First-principles data

crystal; symmetry; method; remark; energy of mixing from Ca3AuIn3Ge2 and Ca3AuIn3Si2 in the P-62m structure [meV/atom]
Ca₃AuIn₃SiGe; P-6, No. 174; optB86b-vdW; doubtful: it includes the strain energy of another functional's geometry; 0.129